Computed values

Task: estimate the PBEsol on HSE06 geometries result for the beryllium-oxygen pair (Be_C–O_C) in cubic C (#227) (charge -1, spin 1/2, about Cs symmetry, nucleus: Be with 1 O at 1.62 Å and 3 C at 1.64 to 1.65 Å, part of the defect, 2.75 Å from the atom with the most spin).
Answer: isotropic ⁹Be hyperfine coupling a -0.46 MHz, axial ⁹Be hyperfine coupling b (A∥ = a + 2b) -0.49 MHz, quadrupole coupling eQVzz/h of ⁹Be 1.71 MHz and net spin on the atom (in its Voronoi cell) 0.004 electrons

Task: estimate the DD-PBE0 on HSE06 geometries result for Be on Al's site next to Zn on Al's site in wurtzite AlN (P63mc) (charge -1, spin 1/2, about Cs symmetry, nucleus: Be with 4 N at 1.80 to 1.84 Å, part of the defect, 1.81 Å from the atom with the most spin).
Answer: isotropic ⁹Be hyperfine coupling a 4.00 MHz, axial ⁹Be hyperfine coupling b (A∥ = a + 2b) -0.86 MHz, quadrupole coupling eQVzz/h of ⁹Be 0.31 MHz and net spin on the atom (in its Voronoi cell) -0.006 electrons

Task: estimate the PBEsol on HSE06 geometries result for the beryllium-hydrogen pair (Be_B–H_i) in cubic BN (#216) (charge -1, spin 1/2, about C3v symmetry, nucleus: Be with 1 H at 1.49 Å and 4 N at 1.64 to 1.68 Å, part of the defect, 1.49 Å from the atom with the most spin) (remark: this charge is never the stable one).
Answer: isotropic ⁹Be hyperfine coupling a 0.44 MHz, axial ⁹Be hyperfine coupling b (A∥ = a + 2b) -1.25 MHz, quadrupole coupling eQVzz/h of ⁹Be -0.28 MHz and net spin on the atom (in its Voronoi cell) 0.011 electrons

Task: estimate the PBEsol on HSE06 geometries result for the beryllium-iron pair (Be_Ga–Fe_Ga) in wurtzite GaN (#186) (charge 0, spin 3, about C1 symmetry, nucleus: Be with 3 N at 1.71 to 1.72 Å, part of the defect, 3.16 Å from the atom with the most spin) (remark: a state with opposed spins is lower; not HSE06's ground state; not a gapped ground state in this method).
Answer: isotropic ⁹Be hyperfine coupling a -0.75 MHz, axial ⁹Be hyperfine coupling b (A∥ = a + 2b) -0.27 MHz, quadrupole coupling eQVzz/h of ⁹Be 1.95 MHz and net spin on the atom (in its Voronoi cell) 0.024 electrons

Task: estimate the DD-PBE0 on HSE06 geometries result for Be on Si's site next to interstitial H in 4H-SiC (P63mc) (4H polytype, charge 0, spin 1/2, on the quasi-cubic site of Si, about C1 symmetry, nucleus: Be with 1 H at 1.65 Å and 3 C at 1.74 to 1.93 Å, part of the defect, 1.93 Å from the atom with the most spin).
Answer: isotropic ⁹Be hyperfine coupling a 3.89 MHz, axial ⁹Be hyperfine coupling b (A∥ = a + 2b) -1.47 MHz, quadrupole coupling eQVzz/h of ⁹Be 1.97 MHz and net spin on the atom (in its Voronoi cell) 0.043 electrons